Simulation summary

formula & symmetry & case & method & remark & substitutional energy [eV] \\
\hline
Hf₅N₂ & No. 2 & Bi_Hf center (site 3 of 3), 1 out of 20 & PBEsol & - & 3.5 \\
SrNbNO₂ & No. 46 & S_N center, 1 out of 6 & PBEsol & - & 0.5 \\
MgCd₂Hg₄Te₇ & No. 8 & Se_Te center (next to 3 Cd and 1 Hg), 1 out of 21 & PET-MAD-S 1.6 (machine-learned potential) & - & -0.2 \\
CaMgCu & No. 14 & Sn_Mg center, 1 out of 8 & r2SCAN+SOC & doubtful: it includes the strain energy of another functional's geometry & -1.1 \\
chalcopyrite ZnSnAs₂ & No. 122 & Pt_Sn center, 1 out of 8 & LDA & doubtful: it includes the strain energy of another functional's geometry & 0.9 \\
NaFeS₂O₈ & No. 12 & Mn_Fe center, 1 out of 4 & r2SCAN & not the ground state & -0.9 \\
NaCl-type InAs & - & Sb_In center, 1 out of 27 & HSE06 & doubtful: it includes the strain energy of another functional's geometry & 0.2 \\
TaMo15 & Pm-3m & Pb substituting for Mo (site 2 of 4), 1 in 30 & r2SCAN+SOC & doubtful: it includes the strain energy of another functional's geometry & 2.1 \\
CuAu-ordered CuInS₂ & - & Li_Cu center, 1 out of 8 & PBEsol & - & -1.7 \\
NbMo₃Se₄Te₄ & No. 156 & Cr_Mo center (next to 6 Se), 1 out of 9 & r2SCAN & doubtful: it includes the strain energy of another functional's geometry & 0.7 \\
CuIn & No. 194 & Sn_In center, 1 out of 12 & PBEsol & - & 0.0 \\
B₅N₃P₂ & No. 44 & Si_B center (next to 4 N), 1 out of 35 & AM05 & doubtful: it includes the strain energy of another functional's geometry & 1.7 \\
Pb₈S₃Se₄Te & No. 123 & Br_Se center (site 2 of 2), 1 out of 8 & LDA & doubtful & -0.2 \\
Cs4SSe & R-3m & Cl substituting for S, 1 in 4 & r2SCAN & doubtful & 0.0 \\
CdHg5S2Te4 & P3m1 & Sb substituting for Te (site 3 of 4), 1 in 12 & LDA & doubtful: it includes the strain energy of another functional's geometry & 1.0 \\
Mo₃B₂ & No. 127 & Pd_Mo center (6-fold site), 1 out of 18 & r2SCAN & - & 1.8 \\
TaSi₂ & No. 153 & Pb_Ta center, 1 out of 9 & vdW-DF3-opt2 & doubtful: it includes the strain energy of another functional's geometry & 6.0 \\
Ni3Sn-type Ni₃In & - & Nb_In center, 1 out of 6 & HSE06 & doubtful & -0.1 \\
La₂Pt₂Ge₃ & No. 11 & Y_La center (9-fold site), 1 out of 8 & r2SCAN-L & doubtful: it includes the strain energy of another functional's geometry & 0.6 \\
Ga2Se2Te & I41md & Hg substituting for Ga, 1 in 16 & r2SCAN+rVV10 & doubtful: it includes the strain energy of another functional's geometry & 1.8 \\
Cd₄HgS₃Se₂ & No. 8 & Zn_Cd center (next to 4 Se), 1 out of 12 & PBEsol+D3(BJ) & doubtful: it includes the strain energy of another functional's geometry & -0.3 \\
Ni3Si & Pm-3m & Cd substituting for Ni, 1 in 24 & SevenNet-0 (machine-learned potential) & - & 1.7 \\
Au₃Cu & No. 221 & Ta_Cu center, 1 out of 8 & AM05 & doubtful: it includes the strain energy of another functional's geometry & 0.7 \\
Ba₂IrO₄ & No. 139 & Te_Ir center, 1 out of 5 & PBEsol & - & -0.8 \\